amorphous InGaZnO4 quenched at 270 K/ps, metal with a share of the trapped electrons at an O vacancy holding one H (charge -1; with two electrons trapped on metals) / HSE06 ΔSCF on r2SCAN geometries (remark: not checked against measurements; a learned potential made the glass; without the cell's charged background, about 0.2 eV higher per unit of positive charge; most sites may ionize in a larger cell; some sites include a lasting rearrangement of the glass; most sites are probably less stable than at charge +1) / Ga 2p BE shift vs. the defect-free film's Ga mean (average of 4 Ga sites) -0.82 eV / minimum Ga 2p core-level binding-energy shift over 4 Ga sites (relative to the Ga mean in the defect-free film) -1.07 eV / Ga 2p core-level binding energy shift relative to the Ga average in the defect-free film (maximum over 4 sites where the atom is Ga) -0.67 eV